- baddeleyite-type HfO2: DFT (PBE) conduction-band effective mass 1.46 m_e
- Mg6PAs3 (space group R-3m, #166): DFT (r2SCAN) conduction-band effective mass 0.30 m_e
- Hf2TiVO8 (space group Pm, #6): DFT (PBE) (remark: doubtful: the gap is so narrow that the bands may be inverted) conduction-band effective mass 1.50 m_e
- Cu2GaAlSe4 (space group I-4, #82), uniaxial [100] strain of +1.5%: GLLB-SC conduction-band effective mass 0.12 m_e
- cubic BAs (space group F-43m, #216): DFT (PBEsol) conduction-band effective mass 0.29 m_e
- NaLaZr2O6 (space group P4/mmm, #123): DFT (LDA) conduction-band effective mass 0.60 m_e
- BaTe2 (space group I4/mcm, #140), biaxially strained by +2% in the (001) plane, cell otherwise fixed: DFT (r2SCAN) conduction-band effective mass 0.38 m_e
- Li2BiNbO6 (space group Amm2, #38), uniaxial [010] strain of +1.5%: LAK (remark: doubtful) conduction-band effective mass 0.66 m_e
- Bi2SbAsSe3Te3, sheet, ε_biax = -2% in plane: DFT (PBEsol) conduction-band effective mass 0.10 m_e
- Sn2SiGeO8 (space group Pmmm), -0.5% biaxial strain in the (001) plane: DFT (PBEsol) conduction-band effective mass 0.23 m_e
- sinoite (Si2N2O), biaxially strained by +1% in the (001) plane, cell otherwise fixed: PBE+D3(BJ) conduction-band effective mass 0.45 m_e
- Sb4Se5S, sheet: DFT (PBEsol) conduction-band effective mass 0.25 m_e
- YScAl2N4 (space group Pmm2, #25): DFT (PBE) conduction-band effective mass 0.35 m_e
- KLaTi2O6 (space group P4/mmm, #123), under biaxial strain of +1.5% in the (100) plane: DFT (PBE) (remark: doubtful) conduction-band effective mass 0.58 m_e
- Bi3AlO6 (space group R3): DFT (LDA) conduction-band effective mass 1.33 m_e
- Ba2AlTaO6 (space group P4/mmm, #123), lattice fixed to that of Sr2AlTaO6: DFT (PBEsol) conduction-band effective mass 0.39 m_e
- Cd2SSe (space group R3m, #160), strained +1.8% in shear between [11-20] and [0001]: DFT (PBE) (remark: doubtful: the differences between the cells may be largely numerical noise or rounding) conduction-band effective mass 0.08 m_e
- CdSnO3 (space group R32, #155), lattice fixed to that of ZnSnO3: DFT (PBEsol) conduction-band effective mass 0.21 m_e
- In3GaS4, sheet, ε_biax = -0.5% in plane: DFT (PBEsol) conduction-band effective mass 0.24 m_e
- Al3V3N8 (space group Pm, #6), under biaxial strain of +0.5% in the (100) plane: DFT (PBEsol) (remark: doubtful) conduction-band effective mass 1.33 m_e
- YSc3Al2N6 (space group C2), +1% biaxial strain in the (001) plane: DFT (PBEsol) conduction-band effective mass 0.31 m_e
- AsFeO3 (space group R3m, #160), strained +2.25% in shear between [1-100] and [0001]: DFT (PBE) (remark: doubtful) conduction-band effective mass 4.48 m_e
- Ga2BP3 (space group Imm2), at 10 GPa: PBE+D4 conduction-band effective mass 0.32 m_e
- Li2TaNbO6 (space group P4/m, #83), at a pressure of 10 GPa: DFT (PBE) conduction-band effective mass 0.46 m_e
- Li4Cl3Br (space group C2/m, #12): DFT (PBEsol) conduction-band effective mass 0.44 m_e
- rutile GeO2 (space group P42/mnm, #136), at a pressure of 12 GPa: DFT (PBEsol) conduction-band effective mass 0.26 m_e
- MgGa2PbO6 (space group R-3, #148), at a pressure of 3 GPa: DFT (PBEsol) conduction-band effective mass 0.28 m_e
- CdZn2S3 (space group P3m1, #156), under biaxial strain of +0.8% in the (0001) plane: DFT (PBE) conduction-band effective mass 0.16 m_e
- calcite CaCO3: DFT (PBE) (remark: doubtful) conduction-band effective mass 2.21 m_e
- ScYAl2O6 (space group P-3m1, #164): DFT (r2SCAN) conduction-band effective mass 0.44 m_e
- ZrCoAs (space group F-43m): DFT (PBE) (remark: doubtful) conduction-band effective mass 2.38 m_e
- P2Se5 (space group Fdd2, #43), under biaxial strain of +2.4% in the (100) plane: DFT (PBEsol) conduction-band effective mass 0.55 m_e